Computed values

Task: estimate the HSE06+SOC result for positive charge carriers (holes) in rhombohedral Y3BiO6 (R-3, no. 148).
Answer: Seebeck coefficient at 900 K and a carrier concentration of 1e+18 cm⁻³ 744 uV/K, Seebeck coefficient at 900 K and a carrier concentration of 1e+19 cm⁻³ 545 uV/K, Seebeck coefficient at 900 K and a carrier concentration of 1e+20 cm⁻³ 346 uV/K and Seebeck coefficient at 900 K and a carrier concentration of 1e+21 cm⁻³ 138 uV/K